Simulation summary

At the rVV10 level, C6H3F3 (C2/c, monoclinic) (under 3 GPa) (remark: without LO-TO splitting) shows an ω_max(Γ) of 3202 cm⁻¹.

According to r2SCAN+D3(BJ), Te2Se (P63mc, hexagonal) (uniaxially strained by +1.5% along [0001]) has an atomic volume of 31 Å^3/atom.

At the PBEsol+D3(BJ) level, C34H28N4 (C2/m, monoclinic) shows a theoretical minimum direct band gap of 0.912 eV.

According to rMS-RPBEl, ZrS3 (Cmcm) (at 1.5 GPa) has a theoretical minimum direct band gap of 1.150 eV. As measured, ZrS3 (ZrSe3 type, P21/m) at ambient pressure has a smallest direct gap of 2.57 eV (single crystal, E perpendicular to b, optical absorption).